Simulation summary

1. Pb4CdTe5 [I4/m]: PET-MAD-S 1.6 (machine-learned potential) C44 11.06 GPa, Poisson's ratio (Voigt–Reuss–Hill average) 0.290
2. RhCu [Pm-3m]: HSE12 C44 148.8 GPa, maximum site-projected spin moment 1.197 μ_B, Poisson's ratio (Voigt–Reuss–Hill average) 0.343
3. Cs2AgI [P4/mmm]: SevenNet-l3i5 (machine-learned potential) C44 3.87 GPa, Poisson's ratio (Voigt–Reuss–Hill average) 0.316, polycrystalline longitudinal sound velocity 2.015 km/s, isotropic aggregate V_S 1.045 km/s, Debye temperature from elastic wave velocities 95.85 K
4. CaMg5P4 [P-3m1]: PET-MAD-S 1.6 (machine-learned potential) C44 39.76 GPa, Poisson's ratio (Voigt–Reuss–Hill average) 0.237, polycrystalline longitudinal sound velocity 6.970 km/s, isotropic aggregate V_S 4.093 km/s, Debye temperature from elastic wave velocities 493.9 K
5. WIr3 [Pm-3m]: r²SCAN C44 259.2 GPa, Poisson's ratio (Voigt–Reuss–Hill average) 0.252, polycrystalline longitudinal sound velocity 5.585 km/s, isotropic aggregate V_S 3.216 km/s, Debye temperature from elastic wave velocities 435.3 K
6. NbRuGe [P-6m2]: PET-OMAD-S (machine-learned potential) C44 55.76 GPa, Poisson's ratio (Voigt–Reuss–Hill average) 0.338, polycrystalline longitudinal sound velocity 5.614 km/s, isotropic aggregate V_S 2.780 km/s, Debye temperature from elastic wave velocities 376.1 K
7. CaAg4P2 [R-3m]: MACE-MPA-0 (machine-learned potential) C44 21.15 GPa, Poisson's ratio (Voigt–Reuss–Hill average) 0.370, polycrystalline longitudinal sound velocity 3.678 km/s, isotropic aggregate V_S 1.671 km/s, Debye temperature from elastic wave velocities 209.8 K
8. Cd3Hg2S4Te [R3m]: AM05 C44 8.40 GPa, Poisson's ratio (Voigt–Reuss–Hill average) 0.391, polycrystalline longitudinal sound velocity 3.400 km/s, isotropic aggregate V_S 1.440 km/s, Debye temperature from elastic wave velocities 161.1 K
9. W5MoN6 [P3m1]: PET-OMat-S (machine-learned potential) C44 55.09 GPa, Poisson's ratio (Voigt–Reuss–Hill average) 0.372, polycrystalline longitudinal sound velocity 5.600 km/s, isotropic aggregate V_S 2.529 km/s, Debye temperature from elastic wave velocities 371.7 K
10. Rh2Fe3 [I4/mmm]: PET-OMat-S (machine-learned potential) C44 109.2 GPa, Poisson's ratio (Voigt–Reuss–Hill average) 0.326, polycrystalline longitudinal sound velocity 5.449 km/s, isotropic aggregate V_S 2.771 km/s, Debye temperature from elastic wave velocities 391.3 K
11. BaZn3In [I4mm]: PET-MAD-S 1.6 (machine-learned potential) C44 14.92 GPa, Poisson's ratio (Voigt–Reuss–Hill average) 0.336, polycrystalline longitudinal sound velocity 3.149 km/s, isotropic aggregate V_S 1.564 km/s, Debye temperature from elastic wave velocities 181.9 K
12. NbMo3CN3 [P3m1]: SevenNet-l3i5 (machine-learned potential) C44 89.88 GPa, Poisson's ratio (Voigt–Reuss–Hill average) 0.347, polycrystalline longitudinal sound velocity 7.649 km/s, isotropic aggregate V_S 3.706 km/s, Debye temperature from elastic wave velocities 565.2 K
13. ordered GeS0.25Se0.75 [R-3m]: PET-OMat-S (machine-learned potential) C44 50.38 GPa, Poisson's ratio (Voigt–Reuss–Hill average) 0.236, polycrystalline longitudinal sound velocity 4.295 km/s, isotropic aggregate V_S 2.523 km/s, Debye temperature from elastic wave velocities 296.9 K
14. TaRe3 [P4/nmm]: SevenNet-0 (machine-learned potential) C44 34.11 GPa, Poisson's ratio (Voigt–Reuss–Hill average) 0.469, polycrystalline longitudinal sound velocity 4.139 km/s, isotropic aggregate V_S 1.006 km/s, Debye temperature from elastic wave velocities 136.5 K
15. Ti3Rh2Pd [P4/mmm]: SevenNet-0 (machine-learned potential) C44 25.59 GPa, Poisson's ratio (Voigt–Reuss–Hill average) 0.430, polycrystalline longitudinal sound velocity 4.716 km/s, isotropic aggregate V_S 1.655 km/s, Debye temperature from elastic wave velocities 225.1 K
16. BaRh3B2 [P6/mmm]: PET-MAD-S 1.6 (machine-learned potential) C44 65.29 GPa, Poisson's ratio (Voigt–Reuss–Hill average) 0.282, polycrystalline longitudinal sound velocity 5.654 km/s, isotropic aggregate V_S 3.115 km/s, Debye temperature from elastic wave velocities 427.9 K
17. ordered Sn0.6Si0.4 [R3m]: PET-OMAD-S (machine-learned potential) C44 21.26 GPa, maximum phonon frequency at Γ (simulation cell) 429.8 cm⁻¹, Poisson's ratio (Voigt–Reuss–Hill average) 0.301, empirically predicted hardness H_V 3.670 GPa, polycrystalline longitudinal sound velocity 4.203 km/s, isotropic aggregate V_S 2.243 km/s
18. MgS2O6 [R3]: SevenNet-0+D3(BJ) (machine-learned potential) C44 4.60 GPa, Poisson's ratio (Voigt–Reuss–Hill average) 0.234
19. antiperovskite Co3CuN: SOGGA11 C44 83.89 GPa, maximum site-projected spin moment 1.316 μ_B, Poisson's ratio (Voigt–Reuss–Hill average) 0.291, polycrystalline longitudinal sound velocity 6.500 km/s, isotropic aggregate V_S 3.529 km/s, Debye temperature from elastic wave velocities 533.9 K
20. LuInOSe2 [P4/nmm]: MACE-MPA-0 (machine-learned potential) C44 21.24 GPa, Poisson's ratio (Voigt–Reuss–Hill average) 0.330, polycrystalline longitudinal sound velocity 3.773 km/s, isotropic aggregate V_S 1.900 km/s, Debye temperature from elastic wave velocities 228.8 K
21. MgTi2C [P63/mmc]: MACE-MPA-0 (machine-learned potential) C44 43.71 GPa, Poisson's ratio (Voigt–Reuss–Hill average) 0.312
22. Ti3Ni2Au3 [P-62m]: MACE-MPA-0 (machine-learned potential) C44 47.37 GPa, Poisson's ratio (Voigt–Reuss–Hill average) 0.338, polycrystalline longitudinal sound velocity 4.276 km/s, isotropic aggregate V_S 2.116 km/s, Debye temperature from elastic wave velocities 283.3 K
23. Mg5PdSn [P4/mmm]: PET-OMat-S (machine-learned potential) C44 34.88 GPa, Poisson's ratio (Voigt–Reuss–Hill average) 0.289, polycrystalline longitudinal sound velocity 4.767 km/s, isotropic aggregate V_S 2.595 km/s, Debye temperature from elastic wave velocities 309.5 K
24. Ca3BeN2O [P4/mmm]: SevenNet-0 (machine-learned potential) C44 22.76 GPa, Poisson's ratio (Voigt–Reuss–Hill average) 0.308, polycrystalline longitudinal sound velocity 6.975 km/s, isotropic aggregate V_S 3.677 km/s, Debye temperature from elastic wave velocities 500.7 K
25. ordered BeZnS1.25Se0.75 [R3m]: PET-OMAD-S (machine-learned potential) C44 35.81 GPa, Poisson's ratio (Voigt–Reuss–Hill average) 0.275, polycrystalline longitudinal sound velocity 5.687 km/s, isotropic aggregate V_S 3.169 km/s, Debye temperature from elastic wave velocities 402.7 K
26. BeZn2CdTe4 [P-42m]: PET-OMAD-S+D3(BJ) (machine-learned potential) C44 31.80 GPa, Poisson's ratio (Voigt–Reuss–Hill average) 0.317, polycrystalline longitudinal sound velocity 3.842 km/s, isotropic aggregate V_S 1.988 km/s, Debye temperature from elastic wave velocities 221.3 K
27. RbMg2BO3Br2 [R32]: SevenNet-l3i5 (machine-learned potential) C44 4.98 GPa, Poisson's ratio (Voigt–Reuss–Hill average) 0.286, polycrystalline longitudinal sound velocity 3.659 km/s, isotropic aggregate V_S 2.003 km/s, Debye temperature from elastic wave velocities 226.6 K
28. Ti2Sn3C5 [P3m1]: PET-MAD-S 1.6 (machine-learned potential) C44 81.59 GPa, Poisson's ratio (Voigt–Reuss–Hill average) 0.282, polycrystalline longitudinal sound velocity 6.394 km/s, isotropic aggregate V_S 3.524 km/s, Debye temperature from elastic wave velocities 477.8 K
29. Na2TeO4 (sodium tellurate) [I-42m]: SevenNet-0+D3(BJ) (machine-learned potential) C44 4.64 GPa, Poisson's ratio (Voigt–Reuss–Hill average) 0.398, polycrystalline longitudinal sound velocity 3.081 km/s, isotropic aggregate V_S 1.267 km/s, Debye temperature from elastic wave velocities 160.0 K
30. Fr2AsOCl5 [I4mm]: PET-MAD-S 1.6 (machine-learned potential) C44 10.11 GPa, maximum phonon frequency at Γ (simulation cell) 853.0 cm⁻¹, Poisson's ratio (Voigt–Reuss–Hill average) 0.316, polycrystalline longitudinal sound velocity 2.713 km/s, isotropic aggregate V_S 1.409 km/s, Debye temperature from elastic wave velocities 152.7 K
31. In5GaSb6 [P3m1]: PBEsol C44 16.86 GPa, Poisson's ratio (Voigt–Reuss–Hill average) 0.295, empirically predicted hardness H_V 3.100 GPa, polycrystalline longitudinal sound velocity 3.531 km/s, isotropic aggregate V_S 1.905 km/s, Debye temperature from elastic wave velocities 196.2 K
32. InGa5Sb6 [P3m1]: PBEsol C44 24.67 GPa, Poisson's ratio (Voigt–Reuss–Hill average) 0.268, empirically predicted hardness H_V 4.082 GPa, polycrystalline longitudinal sound velocity 3.908 km/s, isotropic aggregate V_S 2.199 km/s, Debye temperature from elastic wave velocities 235.6 K